First-principles data

At the DFT-r2SCAN level, Li_Cu in Al3CuNi (P-3m1, trigonal) (1 in 6) shows an a of 4.066 angstrom, a c lattice constant of 9.812 angstrom, a mean dopant–neighbour distance over the 11 closest atoms of 2.591 angstrom and a change in average atomic volume of 0.534 %.
At the DFT-PBE level, NbTa2C3 (Immm, orthorhombic) shows an a of 3.166 angstrom, a lattice constant b of 4.482 angstrom and a c lattice constant of 9.507 angstrom.
According to DFT-r2SCAN, Pb_Sn (site 2 of 2) in Sn2AuCu5 (Amm2, orthorhombic) (25% Pb) has an a of 4.270 angstrom, a lattice constant b of 5.811 angstrom, a c lattice constant of 9.919 angstrom, a mean dopant–neighbour distance over the 12 closest atoms of 2.905 angstrom and a change in average atomic volume of 2.462 %.
According to DFT-PBEsol, a (111) slab of NiSi2 (about 9 Å thick) has an a of 3.812 angstrom, a mean NN distance of 2.305 angstrom and a distance between the outermost atomic planes of 7.513 angstrom.